First-principles data

AlNi (space group #221), randomly distributed Zr_Al substitutional defects, c = 11.8/100 per lattice site, or 24% relative to Al sites only by PBEsol => typical distance from Zr to the nearest Zr 3.06 Å, typical distance from Zr to the nearest Al 2.91 Å, typical distance from Zr to the nearest Ni 2.57 Å, typical distance from Al to the nearest Al 2.82 Å, typical distance from Al to the nearest Ni 2.45 Å, typical distance from Ni to the nearest Ni 2.76 Å